Calculations on a (100)-oriented surface of LaNiCuSi2 (I-4m2, #119) (8.2 Å film) with r²SCAN+SOC yield a surface energy per unit area of 1.56 J/m2.
With r2SCAN, we obtain for a neutral Rh vacancy in RuRh2 (I4/mmm) (27-atom cell, Ru-rich) a defect formation energy of 2.56 eV.